{"formula": "C2/m MgV2O6(001) on P3221 SiO2(01-11)", "xc": "r²SCAN+rVV10 with HSE06 band edges", "valence band offset ΔE_v (positive if lower in SiO₂) [eV]": 0.43, "conduction band offset ΔE_c (positive if lower in SiO₂) [eV]": -3.45}
{"formula": "cubic SiC₂N₄(110) on a cubic AlAs(110) substrate", "xc": "r²SCAN+rVV10 with HSE06 band edges", "valence band offset ΔE_v (positive if lower in AlAs) [eV]": -1.70, "conduction band offset ΔE_c (positive if lower in AlAs) [eV]": 1.88}